1. Cs2PdI6 (Fm-3m), -2% uniaxial strain along [110]: MACE-MPA-0 (machine-learned potential) frequency of the lowest Γ-point optical mode (negative values denote imaginary frequencies) 21.00 1/cm
2. tetragonal rutile SnO2, ε_[001] = +1.5%, uniaxial: rigid-ion Morse (force field) frequency of the lowest Γ-point optical mode (negative values denote imaginary frequencies) 171.1 1/cm
3. orthorhombic Mg3Cu5 (#21): EAM (force field) frequency of the lowest Γ-point optical mode (negative values denote imaginary frequencies) -31.53 1/cm
4. orthorhombic AlB3N2P2 (#25): PBE+D3(BJ) frequency of the lowest Γ-point optical mode (negative values denote imaginary frequencies) -155.6 1/cm
5. rhombohedral GaP (#166): DFT-PBEsol frequency of the lowest Γ-point optical mode (negative values denote imaginary frequencies) 69.24 1/cm
6. tetragonal ordered Si0.5Ge0.25Sn0.25 (#115), ε_[001] = -3%, uniaxial: DFT-r2SCAN frequency of the lowest Γ-point optical mode (negative values denote imaginary frequencies) 80.08 1/cm
7. antiperovskite Ca3NBi (#221): PET-OMat-S (machine-learned potential) frequency of the lowest Γ-point optical mode (negative values denote imaginary frequencies) 98.58 1/cm
8. trigonal CdZn3SeTe3 (#156), at 1.5 GPa: DFT-PBEsol frequency of the lowest Γ-point optical mode (negative values denote imaginary frequencies) 25.18 1/cm
9. trigonal Ga8Te2Se5S (#156): PET-MAD-S 1.6+D3(BJ) (machine-learned potential) frequency of the lowest Γ-point optical mode (negative values denote imaginary frequencies) 12.91 1/cm
10. ZnO, ε_[11-20] = +0.75%, uniaxial: Tersoff (force field) frequency of the lowest Γ-point optical mode (negative values denote imaginary frequencies) 125.6 1/cm
11. hexagonal KCo2Hg9 (#191): PET-OMat-S (machine-learned potential) frequency of the lowest Γ-point optical mode (negative values denote imaginary frequencies) 25.59 1/cm
12. WSTe, 2D sheet, in-plane ε_xx = ε_yy = +1%: Stillinger-Weber (force field) frequency of the lowest Γ-point optical mode (negative values denote imaginary frequencies) 140.3 1/cm